According to DFT (PBE), Zn3SeTe2 (space group P63mc) has a bulk modulus of 47 GPa.
At the GFN1-xTB (tight binding) level, ordered Si0.5Ge0.5 (space group Pmma) shows a V/N of 23.1 Å³/atom.
At the DFT-LDA level, AlB2P3 (space group Cmcm) (remark: doubtful: it includes the strain energy of another functional's geometry) shows a heat of formation of 0.14 eV/atom.
At the r2SCAN meta-GGA level, Hf3CrN4 (space group Pm-3m) (keeping the Hf3TiN4 lattice) shows a magnetization M of 0.45 μ_B/atom.